Bi(0001) on YVO4(110) (zircon structure) was studied in r²SCAN+rVV10 (remark: this method failed a lab check: a work of adhesion's change between two substrates), where its work of separation equals 0.250 J/m², its work of adhesion (at most twice the metal's surface energy) equals 0.251 J/m² and its contact angle equals 101 degrees.

FeAs₂ (001) on a cubic HfO₂ (111) substrate was studied in r²SCAN+rVV10, where its work of separation equals 1.03 J/m², its shortest distance across equals 1.85 Å and its interface dipole equals 0.0917 eV.

Within r²SCAN+rVV10, Ti₅Si₄ (001) on a Ba₂ZnN₂ (001) substrate (remark: this method failed a lab check: work of separation) is found to have a work of separation of 2.17 J/m².

Within an optimally tuned hybrid, CaO₃ (Aea2, no. 41) is found to have a calculated band gap of 7.01 eV.

Within r²SCAN+rVV10, Cu (111) on a BaAl₂Te₄ (100) substrate is found to have a shortest distance across of 2.54 Å and an interface dipole of 0.807 eV.

Within r²SCAN+rVV10, LiC (101) on a MoSe₂ (0001) substrate is found to have a work of separation of 0.279 J/m², a shortest distance across of 3.00 Å and an interface dipole of -0.220 eV.

BaGeS₃ (P2₁/c, no. 14) was studied in HSE, where its calculated band gap equals 3.46 eV.

Within r²SCAN+rVV10 with HSE06 band edges, Ca₅P₃O₁₂F (0001) covered by Nb₂GaC (0001) (remark: this method failed a lab check: a barrier's change between two metals on one substrate) is found to have an electron barrier of 3.22 eV and a hole barrier of 4.32 eV.

GeSb₂Te₄ (0001) on a WSe₂ (0001) substrate was studied in r²SCAN+rVV10, where its work of separation equals 0.270 J/m², its shortest distance across equals 3.69 Å and its interface dipole equals 0.0208 eV.

Within r²SCAN+rVV10 with HSE06 band edges, P42/mnm TiO2(110) on Pnma Ca3AsN(110) is found to have a valence offset (film less substrate) of -2.94 eV and a conduction offset (film less substrate) of -1.20 eV.

Within r²SCAN+rVV10, RbNdS₂ (0001) on a Bi₂Te₃ (0001) substrate is found to have a work of separation of 0.217 J/m², a shortest distance across of 3.89 Å and an interface dipole of -1.87 eV.

P4/mmm MnPt(110) on Cmc21 Bi2SiO5(100) was studied in r²SCAN+rVV10 with HSE06 band edges (remark: this method failed a lab check: a barrier's change between two metals on one substrate), where its electron barrier equals 1.94 eV and its hole barrier equals 1.80 eV.

Within r²SCAN+rVV10, Zr (0001) on a Cu (111) substrate is found to have a work of separation of 3.69 J/m², a shortest distance across of 2.54 Å and a contact potential of -0.637 eV.

Within r²SCAN+rVV10, Re (101̄0) on a Sm₂O₂S (011̄1) substrate (remark: this method failed a lab check: work of separation) is found to have a work of separation of 1.47 J/m².

Within r²SCAN+rVV10, Ag (100) on a NaYS₂ (101̄4) substrate is found to have a shortest distance across of 2.74 Å and an interface dipole of 1.02 eV.

B (011̄2) on CaO (100) was studied in r²SCAN+rVV10 with HSE06 band edges, where its valence offset (film less substrate) equals 3.53 eV and its conduction offset (film less substrate) equals 0.276 eV.